First-principles data

| Compound | Symmetry | System | Method | Remark | Result |
|---|---|---|---|---|---|
| 1T-vanadium diselenide | P3̄m1, No. 164 | P-for-Se substitution, substituted fraction x = 1/18 | r²SCAN+D3(BJ) | - | unit cell dimension a 3.380 Å; cell parameter along the c axis 6.060 Å; ⟨d_NN⟩ (dopant site, 3-fold coordination) 2.351 Å; volume change per atom -1.487 % |
| Ag4Al5 | P-1 | (100) surface, 8.1 Å film | hybrid DFT (HSE06) | doubtful | density of states within about 0.2 eV of the Fermi energy 0.334 states/eV per atom |
| nickel gold sulfide Ni₄AuS₈ | F4̄3m, No. 216 | - | PBEsol+DMFT | - | maximum dynamically screened moment of a d shell in the paramagnetic state 0.116 μ_B; maximum instantaneous local moment of a d shell 1.126 μ_B |
| indium gallium aluminum nitride InGa₃Al₂N₆ | Pmm2, No. 25 | C-for-N substitution (site 2 of 4), substituted fraction x = 1/12 | DFT (PBEsol) | doubtful | total magnetization of the cell 0.310 μ_B; largest local magnetic moment (spin contribution) 0.099 μ_B |
| Ni₆SnTeSe(100) surface | I4mm, No. 107 | t_film = 3.7 Å | hybrid DFT (HSE06) | - | density of states within about 0.2 eV of the Fermi energy 0.433 states/eV per atom |
| lithium oxide LiO₈ | P1̄, No. 2 | - | r²SCAN+D3(BJ) | - | density of states within about 0.4 eV of the Fermi energy 0.300 states/eV per atom |
| ZrNbW2N4 | P-6m2 | (11-20) surface, 4.4 Å film | vdW-DF-cx | - | density of states within about 0.2 eV of the Fermi energy 0.527 states/eV per atom |
| Cd₃AlGa₂Bi₃Te₃ | Cm, No. 8 | - | SevenNet-l3i5 (machine-learned potential) | - | B_0 35 GPa |